DFT results

* yttrium aluminum nitride Y<sub>6</sub>Al<sub>2</sub>N (space group Fm-3m, No. 225): r2SCAN conduction-electron mean free path at 300 K 3.131 nm
* Ti<sub>3</sub>NbC<sub>2</sub>N<sub>2</sub> (space group P4mm, No. 99), fixed Ti<sub>3</sub>VC<sub>2</sub>N<sub>2</sub> cell: PBEsol conduction-electron mean free path at 300 K 5.211 nm
* intermetallic BaCa<sub>2</sub>Mg (space group Fm-3m, No. 225): r2SCAN conduction-electron mean free path at 300 K 8.677 nm